Computed values

ScGdS₃ [Pnma] | r²SCAN | centroid of the Gd-projected phonon DOS: 94 cm-1 | centroid of the Sc-projected phonon DOS: 220 cm-1 | centroid of the S-projected phonon DOS: 231 cm-1
BaNiNpS3 [Cmcm] | r²SCAN | arithmetic mean of the phonon frequencies: 172 cm-1 | Debye temperature θ_D from the average phonon frequency: 331 K | largest gap in the phonon spectrum: 67 cm-1 | zero-point energy correction: 32.1 meV atom⁻¹ | specific heat c_v at 298 K: 0.264 J/(g K)
GaInMgSe₄ [I4̄] | r2SCAN+rVV10 | centroid of the Mg-projected phonon DOS: 248 cm-1 | centroid of the In-projected phonon DOS: 127 cm-1 | centroid of the Ga-projected phonon DOS: 177 cm-1 | centroid of the Se-projected phonon DOS: 144 cm-1
HoNaS₂ [R3̄m] | r²SCAN | centroid of the Na-projected phonon DOS: 153 cm-1 | centroid of the Ho-projected phonon DOS: 108 cm-1 | centroid of the S-projected phonon DOS: 230 cm-1
AlNiAgF₆ [P3̄1c] | r2SCAN+U | centroid of the Ag-projected phonon DOS: 83 cm-1 | centroid of the Ni-projected phonon DOS: 233 cm-1 | centroid of the Al-projected phonon DOS: 453 cm-1 | centroid of the F-projected phonon DOS: 325 cm-1
AgLaOS [P4/nmm] | r²SCAN | centroid of the Ag-projected phonon DOS: 76 cm-1 | centroid of the La-projected phonon DOS: 133 cm-1 | centroid of the O-projected phonon DOS: 373 cm-1 | centroid of the S-projected phonon DOS: 192 cm-1
Mn3WO6 [R3] | r2SCAN+U | centroid of the Mn-projected phonon DOS: 188 cm-1 | centroid of the W-projected phonon DOS: 181 cm-1 | centroid of the O-projected phonon DOS: 423 cm-1
AlYO₃ [Pnma] | r²SCAN | centroid of the Y-projected phonon DOS: 190 cm-1 | centroid of the Al-projected phonon DOS: 430 cm-1 | centroid of the O-projected phonon DOS: 470 cm-1
Co₂CdF₆ [P3̄1m] | r2SCAN+U | centroid of the Cd-projected phonon DOS: 134 cm-1 | centroid of the Co-projected phonon DOS: 220 cm-1 | centroid of the F-projected phonon DOS: 285 cm-1
rutile MnF₂ | r2SCAN+U | centroid of the Mn-projected phonon DOS: 200 cm-1 | centroid of the F-projected phonon DOS: 260 cm-1
SnGeSi2 [I-42d] | r²SCAN | centroid of the Sn-projected phonon DOS: 132 cm-1 | centroid of the Ge-projected phonon DOS: 183 cm-1 | centroid of the Si-projected phonon DOS: 321 cm-1
AlY₂Si₂ [Immm] | r²SCAN | centroid of the Y-projected phonon DOS: 152 cm-1 | centroid of the Al-projected phonon DOS: 226 cm-1 | centroid of the Si-projected phonon DOS: 270 cm-1